{"formula": "PdCoZr4", "sg": "No. 97", "case": "(1 1 1) slab", "xc": "DFT-r2SCAN", "WF [eV]": 3.63}
{"formula": "SnTi3N2", "sg": "No. 194", "case": "(10-10) slab", "xc": "DFT-r2SCAN", "WF [eV]": 3.36}
{"formula": "Mo6Fe3NiN2", "sg": "P21", "case": "(001) surface", "xc": "DFT-r2SCAN", "WF [eV]": 4.31}
{"formula": "NbScB3", "sg": "No. 63", "case": "(1 1 1) slab", "xc": "DFT-r2SCAN", "WF [eV]": 3.85}
{"formula": "BaPd3Si", "sg": "Imma", "case": "(010) surface", "xc": "r2SCAN+rVV10", "WF [eV]": 2.40}
{"formula": "AlCa2Ge2", "sg": "No. 72", "case": "(0 1 0) slab", "xc": "DFT-r2SCAN", "WF [eV]": 3.30}
{"formula": "RuCa4N4", "sg": "No. 2", "case": "(1 0 0) slab", "xc": "DFT-r2SCAN", "WF [eV]": 2.47}
{"formula": "CaLa2SnN", "sg": "P4/mmm", "case": "(101) surface", "xc": "r2SCAN+rVV10", "WF [eV]": 2.50}
{"formula": "Ga3IrMg2", "sg": "No. 63", "case": "(1 0 0) slab", "xc": "DFT-r2SCAN", "WF [eV]": 4.34}
{"formula": "GaPtZr4", "sg": "No. 124", "case": "(3 3 2) slab", "xc": "DFT-r2SCAN", "WF [eV]": 3.97}
{"formula": "hcp Hf", "case": "(0001) slab", "xc": "DFT-r2SCAN", "WF [eV]": 4.47, "experimental value": "Hf (hcp, P63/mmc): work function = 3.9 eV (photoemission)"}
{"formula": "Ti4GaN3", "sg": "No. 194", "case": "(10-12) slab", "xc": "DFT-r2SCAN", "WF [eV]": 3.33}
{"formula": "Ti3O", "sg": "No. 163", "case": "(0001) slab", "xc": "DFT-r2SCAN", "WF [eV]": 4.58}
{"formula": "Hf5ZrN4", "sg": "C2/m", "case": "(401) surface", "xc": "DFT-r2SCAN", "WF [eV]": 3.56}
{"formula": "AlRu6Ti5", "sg": "No. 71", "case": "(1 2 3) slab", "xc": "DFT-r2SCAN", "WF [eV]": 4.57}
{"formula": "Fe3Al2Si4", "sg": "Cmcm", "case": "(113) surface, no spin", "xc": "DFT-r2SCAN", "WF [eV]": 4.57}
{"formula": "InPt", "sg": "No. 12", "case": "(4 0 -1) slab", "xc": "DFT-r2SCAN", "WF [eV]": 4.33}
{"formula": "Pt3Sc2Si2", "sg": "No. 55", "case": "(2 0 1) slab", "xc": "DFT-r2SCAN", "WF [eV]": 4.38}
{"formula": "CrHf5Sb2", "sg": "No. 140", "case": "(1 1 0) slab", "xc": "DFT-r2SCAN", "WF [eV]": 3.99}
{"formula": "Th5Pd2", "sg": "C2/c", "case": "(20-1) surface", "xc": "DFT-r2SCAN", "WF [eV]": 3.40}
{"formula": "AlPt2NdSi", "sg": "No. 129", "case": "(1 1 2) slab", "xc": "DFT-r2SCAN", "WF [eV]": 3.86}
{"formula": "Sr2Pt2Cd", "sg": "Immm", "case": "(101) surface", "xc": "DFT-r2SCAN", "WF [eV]": 2.73}
{"formula": "Ga13Nb5", "sg": "No. 65", "case": "(1 5 1) slab", "xc": "DFT-r2SCAN", "WF [eV]": 4.28}
{"formula": "BiPtBa", "sg": "No. 62", "case": "(0 1 0) slab", "xc": "r2SCAN+rVV10", "WF [eV]": 3.06}
{"formula": "W4Nb", "sg": "No. 12", "case": "(2 0 -1) slab", "xc": "DFT-r2SCAN", "WF [eV]": 4.29}
{"formula": "Sn5Te6", "sg": "No. 12", "case": "(1 0 -1) slab", "xc": "r2SCAN+rVV10", "WF [eV]": 4.71}
{"formula": "ZrV2N", "sg": "P4/nmm", "case": "(001) surface", "xc": "DFT-r2SCAN", "WF [eV]": 2.57}
{"formula": "MoTaTi", "sg": "No. 12", "case": "(3 1 -1) slab", "xc": "DFT-r2SCAN", "WF [eV]": 3.70}
{"formula": "Ta4GeB", "sg": "No. 125", "case": "(1 0 1) slab", "xc": "DFT-r2SCAN", "WF [eV]": 3.88}
{"formula": "Y2AuTe", "sg": "Cmcm", "case": "(010) surface", "xc": "DFT-r2SCAN", "WF [eV]": 3.43}
{"formula": "Al4Mo2Sc", "sg": "No. 139", "case": "(1 0 1) slab", "xc": "DFT-r2SCAN", "WF [eV]": 4.60}
{"formula": "CuAl2-type Mo2B", "case": "(0 0 1) slab", "xc": "DFT-r2SCAN", "WF [eV]": 4.97}